DFT results

NbWTe4 (space group Cm) / rVV10 / lattice constant a: 14.10 Å / lattice constant b: 3.682 Å / lattice constant c: 6.355 Å / density: 8.018 g/cm³ / mean distance to the nearest neighbour: 2.779 Å / β of the conventional cell: 98.81 °
ordered Sn0.5Ge0.5S (space group Pmc2_1, no. 26) / rVV10 / lattice constant a: 3.890 Å / lattice constant b: 4.444 Å / lattice constant c: 11.12 Å / density: 4.411 g/cm³ / mean distance to the nearest neighbour: 2.524 Å / mean spacing of the layers: 5.563 Å